Computed values

We ran GGA-PBEsol on Hf3Al3C5 [P63/mmc] and found that its net spin moment is 0.00 μB/atom.
When MgTa48W16 [R3m] (no spin) is calculated with r²SCAN, the average volume per atom is 17.5 Å^3/atom.